Computed values

At the DFT-r2SCAN level, Ti2CuAl3 in Pm shows a V/N of 15.3 Å³ per atom.